DFT results

Within HSE06, Na₃GaSiO₅ [Pna2₁, #33] is found to have a computed band gap of 5.10 eV.

Within r²SCAN, the (110) surface of Zn2PdO4 [Cmmm] is found to have an E_surf of 1.14 J/m².

Within r²SCAN, Mn₁₂CP₂₃ [P1, #1] is found to have a B_0 of 125 GPa.

Tl2YSb4O12Cl [Cm] was studied in r²SCAN+rVV10, where its shear modulus G equals 81 GPa and its tensile modulus equals 204 GPa.

Within r²SCAN, the (100) surface of Co5Ni2Pt5 [P21/m] is found to have an E_surf of 1.93 J/m².

Within r²SCAN, MoPt₂ [Immm, #71] is found to have a shear modulus G of 146 GPa and a tensile modulus of 375 GPa.

LaBN₂ [R3̄c, #167] was studied in r²SCAN, where its ρ equals 5.66 g cm⁻³, its decomposition energy (negative if stable) equals 16 meV atom⁻¹ and its cohesive energy equals 6.47 eV/atom.

Within HSE06, OsSbP [P2₁/c, #14] is found to have a formation energy per atom of -0.35 eV/atom.